Si on the Co sublattice at the coincidence-site interface of B20 CoSi(001) and O-terminated α-quartz SiO2(0001), minimum-energy site, 1 antisite/1.54 nm², supercell matching 8:7 surface cells, rotation θ = 0°, ε(SiO2) = 2.9%, 1.8% by r2SCAN (remark: an idealized interface, with no sites tried inside the SiO2; the partner has distorted; the host has moments that may be an artifact; the interface was relaxed in a higher electronic state) → shortest Si-Co bond length at the antisite atom 2.21 Å, d_min(Si-Si) from the antisite atom 2.56 Å, Bader charge on the Si antisite atom 0.36 e, Voronoi volume of the Si antisite 12.2 Å^3